Computed values

1. BH2 adsorbed on the Ru(10-15) surface with 1.8 preadsorbed acetylacetonate ligands per nm², 1.69 nm² cell, acac: acetylacetonate: rev-vdW-DF2 net adsorbate charge (Bader partitioning of the electron density) -0.19 e, adsorbate-induced work function change 0.34 eV, wavenumber of the stiffest harmonic adsorbate mode 1812 cm⁻¹